Calculated properties

Formula; Space group; Case; Theory; Remark; Result; experiment
S on W's site in free-standing monolayer WS2 (2H) under 2% biaxial tension; -; -; r2SCAN+rVV10+SOC; such values missed their lab check; "transition level ε(0/+1) measured from the VBM -0.17 eV; transition level ε(0/+1) measured down from the CBM 1.59 eV; ε(+1/0) − E_vac -5.96 eV; transition level ε(−1/0) measured from the VBM 1.29 eV; transition level ε(−1/0) measured down from the CBM 0.14 eV; ε(0/-1) − E_vac -4.50 eV"; -
monoclinic HfO2; -; substitutional Re on the Hf site (ReHf), spin-polarized, total moment 1 μB at charge state -2 and 0 μB at charge state -3, not the lowest-energy structure but a metastable one at charge state -2; DD-r2SCAN; one charge is never the lowest (negative U); "transition level ε(−3/−2) measured from the VBM 5.40 eV; transition level ε(−3/−2) measured down from the CBM 1.18 eV"; -
corundum-type Ga2O3; -; substitutional Br on the O site (BrO); HSE06 + a hydrogenic model with r2SCAN's band mass; "the host's gap may be too narrow; this method missed its lab check"; "transition level ε(0/+1) measured from the VBM 4.62 eV; transition level ε(0/+1) measured down from the CBM 0.02 eV"; -
Al7BN8; Cm; substitutional Mo on the B site (MoB), alloy with an ordered atomic arrangement; DD-RSH-CAM; less sure for a partly filled d or f shell; "transition level ε(+2/+3) measured from the VBM 1.19 eV; transition level ε(+2/+3) measured down from the CBM 4.72 eV; transition level ε(+1/+2) measured from the VBM 1.70 eV; transition level ε(+1/+2) measured down from the CBM 4.22 eV; transition level ε(0/+1) measured from the VBM 3.72 eV; transition level ε(0/+1) measured down from the CBM 2.20 eV"; -
h-BN; P63/mmc; substitutional Pd on the B site (PdB); HSE; "less sure for a partly filled d or f shell; the host's gap may be too narrow"; "transition level ε(0/+1) measured from the VBM 1.36 eV; transition level ε(0/+1) measured down from the CBM 4.15 eV; transition level ε(−1/0) measured from the VBM 2.90 eV; transition level ε(−1/0) measured down from the CBM 2.61 eV; transition level ε(−2/−1) measured from the VBM 4.26 eV; transition level ε(−2/−1) measured down from the CBM 1.26 eV"; -
monoclinic ZrO2; P21/c; substitutional S on the O site (SO), at the 4e position, surrounded by 3 zirconium and 1 oxygen atoms averaging 2.21 Å away; r2SCAN with HSE06 band edges; "an unsure finite-size correction; the host's gap may be too narrow"; "transition level ε(+4/+6) measured from the VBM 1.23 eV; transition level ε(+4/+6) measured down from the CBM 3.98 eV; transition level ε(+2/+4) measured from the VBM 1.49 eV; transition level ε(+2/+4) measured down from the CBM 3.72 eV"; -
3C-SiC; F-43m; substitutional Ta on the Si site (TaSi); HSE06 + a hydrogenic model with r2SCAN's band mass; "spin-orbit coupling matters here, and is left out; less sure for a partly filled d or f shell"; "transition level ε(0/+1) measured from the VBM 2.19 eV; transition level ε(0/+1) measured down from the CBM 0.04 eV"; -
Si2ON2; Cmc21; interstitial Fe; r2SCAN with HSE06 band edges; "a lower state may be missing; less sure for a partly filled d or f shell; the host's gap may be too narrow"; "transition level ε(−1/+1) measured from the VBM 4.57 eV; transition level ε(−1/+1) measured down from the CBM 2.04 eV; transition level ε(−2/−1) measured from the VBM 5.49 eV; transition level ε(−2/−1) measured down from the CBM 1.13 eV"; -
As2Se3; C2/m; W in an interstitial position (W(i)); HSE; "a lower state may be missing; spin-orbit coupling matters here, and is left out; less sure for a partly filled d or f shell; a charge may not be stable; an unsure finite-size correction; this method missed its lab check"; "transition level ε(+4/+5) measured from the VBM 0.04 eV; transition level ε(+4/+5) measured down from the CBM 0.98 eV"; -
Sn on W's site beside a vacancy of Se in free-standing monolayer 2H-WSe2; -; -; dielectric-dependent range-separated hybrid r2SCAN; such values missed their lab check; "transition level ε(−2/−1) measured from the VBM 2.22 eV; transition level ε(−2/−1) measured down from the CBM 0.36 eV; ε(-1/-2) − E_vac -3.55 eV"; -
c-Si; -; substitutional Cd (CdSi), most stable geometry for each charge state; r²SCAN; -; "transition level ε(−2/−1) measured from the VBM 0.63 eV; ∂(ε(-1/-2) − E_VBM)/∂P -2 meV/GPa; pressure coefficient of the depth of the (-1/-2) charge transition level below the conduction band edge -16 meV/GPa"; Si (Fd-3m): defect level above the valence band 0.55 eV (for Cd, double acceptor, (0/-), substitutional)
diamond (C); -; substitutional Al (AlC), net spin moment: 1 μB for charge 0, 0 μB for charge -1; DD-r2SCAN; -; "transition level ε(−1/0) measured from the VBM 1.01 eV; transition level ε(−1/0) measured down from the CBM 4.57 eV"; -
β-Si3N4; -; native Si interstitial (Si(i)), net spin moment: 1 μB for charge +1, 0 μB for charge 0; DD-r2SCAN; the spin is unsure; "transition level ε(0/+1) measured from the VBM 4.18 eV; transition level ε(0/+1) measured down from the CBM 2.78 eV"; -
CuAu-I ordered In0.5Ga0.5As; P-4m2; In-on-As antisite defect (InAs), net spin moment: 1 μB for charge +1, 0 μB for charge 0; HSE; -; "transition level ε(0/+1) measured from the VBM 0.20 eV; transition level ε(0/+1) measured down from the CBM 0.43 eV"; -
Co on Hf's site in free-standing monolayer 1T-HfS2; -; -; rev-vdW-DF2; "a carrier spreads over the cell; its spin or shape changed in this method; such values missed their lab check"; "transition level ε(0/+1) measured from the VBM -0.42 eV; transition level ε(0/+1) measured down from the CBM 1.64 eV; ε(+1/0) − E_vac -6.94 eV; transition level ε(−1/0) measured from the VBM 0.22 eV; transition level ε(−1/0) measured down from the CBM 1.00 eV; ε(0/-1) − E_vac -6.30 eV"; -
B-Ta2O5; C2/c; substitutional As on the O site (AsO), site 8f (2 × Ta, mean bond length 1.92 Å); HSE; "an unsure finite-size correction; the host's gap is unsure; not checked against measurements"; "transition level ε(+3/+5) measured from the VBM 2.97 eV; transition level ε(+3/+5) measured down from the CBM 1.79 eV"; -
α-Al2O3; R-3c; Cu on Al's site, in its lowest form at each charge; DD-r2SCAN; not checked against measurements; "transition level ε(−2/−1) measured from the VBM 6.65 eV; ∂(ε(-1/-2) − E_VBM)/∂P 26 meV/GPa; pressure coefficient of the depth of the (-1/-2) charge transition level below the conduction band edge 25 meV/GPa"; -
bixbyite In2O3; Ia-3; Cr on In's site, on the In site with 6 O neighbours at a mean 2.19 Å, net spin 2 μB at charge +1 and 3 μB at charge 0, in a metastable form at charge 0; HISS; this method missed its lab check; "transition level ε(0/+1) measured from the VBM 1.56 eV; transition level ε(0/+1) measured down from the CBM 1.98 eV"; -
Na-atom interstitial in amorphous SiCN:H film material with hydrogen concentration of 39 at.%; -; averaged over the lowest-energy site in each cell; r2SCAN+rVV10 on r2SCAN geometries; "not checked against measurements; the glass is a bond-switching model; charge or spin leaves the guest in some cells"; transition level ε(0/+1) measured from the VBM 2.80 eV; -
N_Te–V_Te complex with both defects in the same Te plane of free-standing monolayer 2H-MoTe2; -; -; HSE; "the defect holds the carrier little better than the perfect sheet does; such values missed their lab check"; "transition level ε(−2/−1) measured from the VBM 1.69 eV; transition level ε(−2/−1) measured down from the CBM -0.12 eV; ε(-1/-2) − E_vac -3.52 eV"; -
O2 at the Se site of a free-standing CdI2-type (1T) SnSe2 monolayer; -; -; r2SCAN+rVV10+SOC; "one charge is never the lowest in HSE06 (negative U); such values missed their lab check"; "transition level ε(0/+1) measured from the VBM -0.16 eV; transition level ε(0/+1) measured down from the CBM 1.23 eV; ε(+1/0) − E_vac -6.45 eV"; -
interstitial O in amorphous InGaZnO4 (cooled at 270 K/ps); -; at a site where it rests at charge 0 as a peroxide ion, with O bonded to Ga at 1.90 Å, Ga at 2.04 Å, and O bonded to In at 2.31 Å, Zn at 2.31 Å, In at 2.63 Å; r²SCAN; "a learned potential made the glass; not checked against measurements, and a related check on crystals missed; one site in one model"; transition level ε(−2/0) measured from the VBM 0.58 eV; -
Cl on Se's site in free-standing monolayer InSe; -; -; r2SCAN+rVV10; "a shallow level, mostly set by the cell's size; depends on the cell's size; such values missed their lab check"; "transition level ε(0/+1) measured from the VBM 1.67 eV; transition level ε(0/+1) measured down from the CBM 0.40 eV; ε(+1/0) − E_vac -4.60 eV"; -
InAl7N8; Cm; interstitial B, an ordered alloy; DD-RSH-CAM; "a lower state may be missing; this method missed its lab check"; "transition level ε(+2/+3) measured from the VBM 2.94 eV; transition level ε(+2/+3) measured down from the CBM 2.28 eV; transition level ε(+1/+2) measured from the VBM 3.37 eV; transition level ε(+1/+2) measured down from the CBM 1.86 eV; transition level ε(0/+1) measured from the VBM 4.23 eV; transition level ε(0/+1) measured down from the CBM 1.00 eV"; -
alpha-SnO; -; N in an interstitial position (N(i)); r2SCAN+rVV10 with HSE06 band edges + a hydrogenic model with r2SCAN's band mass; "an unsure finite-size correction; a lower state may be missing; this method missed its lab check"; "transition level ε(−1/0) measured from the VBM 0.11 eV; transition level ε(−1/0) measured down from the CBM 0.16 eV"; -
YAG (Y3Al5O12); -; substitutional N on the O site (NO); G0W0 from r2SCAN + r2SCAN relaxation energies; "the host's gap may be too narrow; not converged with the cell's size; not checked against measurements"; transition level ε(−1/0) measured from the VBM 3.33 eV; -
added Co atom in a-CaMgSi2O6; -; averaged over the lowest-energy site in each cell; PBEsol on r2SCAN geometries; "not checked against measurements; a learned potential made the glass; this method may prefer other sites"; transition level ε(0/+1) measured from the VBM 2.74 eV; -
B-Nb2O5; C2/c; Ti in an interstitial position (Ti(i)); r2SCAN with HSE06 band edges + a polaron self-interaction correction; "a lower state may be missing; less sure for a partly filled d or f shell; the host's gap is unsure"; "transition level ε(+3/+4) measured from the VBM 3.15 eV; transition level ε(+3/+4) measured down from the CBM 0.91 eV"; -
rutile SnO2; -; B in an interstitial position (B(i)); DD-RSH-CAM + a hydrogenic model with r2SCAN's band mass; "a lower state may be missing; the host's gap may be too wide; this method missed its lab check"; "transition level ε(+2/+3) measured from the VBM 3.92 eV; transition level ε(+2/+3) measured down from the CBM 0.22 eV; transition level ε(+1/+2) measured from the VBM 4.04 eV; transition level ε(+1/+2) measured down from the CBM 0.10 eV; transition level ε(0/+1) measured from the VBM 4.12 eV; transition level ε(0/+1) measured down from the CBM 0.03 eV"; -
wurtzite GaN; P63mc; substitutional Mg on the Ga site (MgGa); r2SCAN with HSE06 band edges + a polaron self-interaction correction; "may be too deep; the host's gap may be too narrow; this method missed its lab check"; "transition level ε(−1/0) measured from the VBM 0.32 eV; transition level ε(−1/0) measured down from the CBM 2.90 eV"; "GaN (P63mc): defect level below the conduction band 3.2 eV (for Mg, acceptor, approximate); GaN (wurtzite, P63mc): defect level above the valence band 0.17 eV (for Mg, acceptor)"
ordered Hf0.5Zr0.5O2; P-1; Ta in an interstitial position (Ta(i)), alloy with an ordered atomic arrangement; DD-RSH-CAM; "a lower state may be missing; spin-orbit coupling matters here, and is left out; less sure for a partly filled d or f shell; this method missed its lab check"; "transition level ε(+3/+4) measured from the VBM 3.77 eV; transition level ε(+3/+4) measured down from the CBM 2.74 eV; transition level ε(+2/+3) measured from the VBM 4.02 eV; transition level ε(+2/+3) measured down from the CBM 2.49 eV; transition level ε(+1/+2) measured from the VBM 4.80 eV; transition level ε(+1/+2) measured down from the CBM 1.72 eV"; -
Ga vacancy in freestanding monolayer GaTe; -; -; dielectric-dependent range-separated hybrid r2SCAN; such values missed their lab check; "transition level ε(0/+1) measured from the VBM 0.33 eV; transition level ε(0/+1) measured down from the CBM 2.50 eV; ε(+1/0) − E_vac -5.76 eV; transition level ε(−1/0) measured from the VBM 1.06 eV; transition level ε(−1/0) measured down from the CBM 1.77 eV; ε(0/-1) − E_vac -5.02 eV"; -